We ran MACE-MPA-0 (machine-learned potential) on B₄As₃P (space group P4̄3m, No. 215) and found that its speed of sound (longitudinal, polycrystalline) is 7.813 km/s, its shear sound speed (polycrystalline) is 4.227 km/s and its Debye temperature Θ_D from the average sound velocity is 593.0 K.
We ran MACE-MPA-0 (machine-learned potential) on ordered Ga₀.₄Al₀.₆Sb₀.₈P₀.₂ (space group Cm, No. 8) and found that its speed of sound (longitudinal, polycrystalline) is 4.548 km/s, its shear sound speed (polycrystalline) is 2.494 km/s and its Debye temperature Θ_D from the average sound velocity is 273.3 K.
When K4CuAgSb2 (space group C2/m) is calculated with DFT (PBEsol), the speed of sound (longitudinal, polycrystalline) is 2.951 km/s, the shear sound speed (polycrystalline) is 1.596 km/s and the Debye temperature Θ_D from the average sound velocity is 166.5 K.
We ran DFT (PBEsol) on Zr₃HfSiC₂ (space group Cmcm, No. 63) and found that its speed of sound (longitudinal, polycrystalline) is 6.402 km/s, its shear sound speed (polycrystalline) is 3.689 km/s and its Debye temperature Θ_D from the average sound velocity is 488.2 K.
We ran DFT (r2SCAN) on half-Heusler NiTiGe and found that its speed of sound (longitudinal, polycrystalline) is 6.521 km/s, its shear sound speed (polycrystalline) is 3.745 km/s and its Debye temperature Θ_D from the average sound velocity is 504.7 K.
When CsVSSe2 (space group P-1) is calculated with DFT (PBEsol), the speed of sound (longitudinal, polycrystalline) is 2.600 km/s, the shear sound speed (polycrystalline) is 1.437 km/s and the Debye temperature Θ_D from the average sound velocity is 157.0 K.
We ran DFT (PBEsol) on Nb₆AlMg₂C₃ (space group Cm, No. 8) (remark: doubtful: it relaxed to a cell whose proportions differ from the given one's by over 8%) and found that its speed of sound (longitudinal, polycrystalline) is 6.728 km/s, its shear sound speed (polycrystalline) is 3.984 km/s and its Debye temperature Θ_D from the average sound velocity is 530.7 K.
When AlZr₂HfN (space group Cmcm, No. 63) is calculated with DFT (PBEsol), the speed of sound (longitudinal, polycrystalline) is 5.910 km/s, the shear sound speed (polycrystalline) is 3.470 km/s and the Debye temperature Θ_D from the average sound velocity is 446.6 K.
When ordered LuAl₀.₇₅Ga₀.₂₅C (space group Cm, No. 8) is calculated with DFT (PBEsol), the speed of sound (longitudinal, polycrystalline) is 5.324 km/s, the shear sound speed (polycrystalline) is 3.321 km/s and the Debye temperature Θ_D from the average sound velocity is 442.8 K.
We ran DFT (PBEsol) on TiScLa₂O₆ (space group P2₁/c, No. 14) and found that its speed of sound (longitudinal, polycrystalline) is 6.659 km/s, its shear sound speed (polycrystalline) is 3.472 km/s and its Debye temperature Θ_D from the average sound velocity is 497.2 K.
When IrRaNaH₆ (space group F4̄3m, No. 216) is calculated with PET-MAD-S 1.6 (machine-learned potential), the speed of sound (longitudinal, polycrystalline) is 2.638 km/s, the shear sound speed (polycrystalline) is 0.944 km/s and the Debye temperature Θ_D from the average sound velocity is 132.2 K.
We ran PET-OMat-S (machine-learned potential) on Ti4MnSe8 (space group F-43m) and found that its speed of sound (longitudinal, polycrystalline) is 3.675 km/s, its shear sound speed (polycrystalline) is 1.736 km/s and its Debye temperature Θ_D from the average sound velocity is 205.0 K.
We ran HSE03 on Pt₂V₃Ti₃ (space group R32, No. 155) and found that its speed of sound (longitudinal, polycrystalline) is 6.015 km/s, its shear sound speed (polycrystalline) is 3.338 km/s and its Debye temperature Θ_D from the average sound velocity is 453.4 K.
When ordered In₀.₅Al₀.₅P₀.₂₅Sb₀.₂₅As₀.₅ (space group Cmm2, No. 35) is calculated with MACE-MPA-0 (machine-learned potential), the speed of sound (longitudinal, polycrystalline) is 4.641 km/s, the shear sound speed (polycrystalline) is 2.439 km/s and the Debye temperature Θ_D from the average sound velocity is 270.7 K.
When Rb3CrH6 (space group Fm-3m) is calculated with SevenNet-0 (machine-learned potential), the speed of sound (longitudinal, polycrystalline) is 3.397 km/s, the shear sound speed (polycrystalline) is 2.036 km/s and the Debye temperature Θ_D from the average sound velocity is 258.3 K.
When Fe₃Pt₂Si₂ (space group C2/m, No. 12) is calculated with DFT (r2SCAN), the speed of sound (longitudinal, polycrystalline) is 4.754 km/s, the shear sound speed (polycrystalline) is 2.243 km/s and the Debye temperature Θ_D from the average sound velocity is 319.0 K.
We ran DFT (PBEsol) on Al₃Rh₃Ir₂CoTi₃ (space group Imm2, No. 44) and found that its speed of sound (longitudinal, polycrystalline) is 6.063 km/s, its shear sound speed (polycrystalline) is 3.258 km/s and its Debye temperature Θ_D from the average sound velocity is 453.3 K.
When Al₆Ni₂Rh₃Pt (space group I4mm, No. 107) is calculated with DFT (PBEsol), the speed of sound (longitudinal, polycrystalline) is 6.064 km/s, the shear sound speed (polycrystalline) is 3.177 km/s and the Debye temperature Θ_D from the average sound velocity is 451.3 K.
When BiY₂La₂Sb (space group Imma, No. 74) is calculated with hybrid DFT (HSE06), the speed of sound (longitudinal, polycrystalline) is 3.952 km/s, the shear sound speed (polycrystalline) is 2.312 km/s and the Debye temperature Θ_D from the average sound velocity is 240.8 K.
We ran DFT (PBEsol) on AlGa₂Fe₆ (space group C2/m, No. 12) and found that its speed of sound (longitudinal, polycrystalline) is 5.446 km/s, its shear sound speed (polycrystalline) is 2.450 km/s and its Debye temperature Θ_D from the average sound velocity is 359.6 K.
When Ti2MoCu (space group Fm-3m) is calculated with PET-OMAD-S (machine-learned potential), the speed of sound (longitudinal, polycrystalline) is 5.701 km/s, the shear sound speed (polycrystalline) is 2.869 km/s and the Debye temperature Θ_D from the average sound velocity is 393.2 K.
When Ti2FeIr (space group P4/mmm) is calculated with DFT (r2SCAN), the speed of sound (longitudinal, polycrystalline) is 5.611 km/s, the shear sound speed (polycrystalline) is 3.075 km/s and the Debye temperature Θ_D from the average sound velocity is 422.8 K.
When ordered Hf₀.₂₅Zr₀.₇₅Si₂ (space group Cm, No. 8) is calculated with DFT (PBEsol), the speed of sound (longitudinal, polycrystalline) is 6.869 km/s, the shear sound speed (polycrystalline) is 4.208 km/s and the Debye temperature Θ_D from the average sound velocity is 546.6 K.
We ran DFT (PBEsol) on ordered Li₂SiTe₀.₅Se₂S₀.₅ (space group Cm, No. 8) and found that its speed of sound (longitudinal, polycrystalline) is 3.731 km/s, its shear sound speed (polycrystalline) is 1.908 km/s and its Debye temperature Θ_D from the average sound velocity is 223.6 K.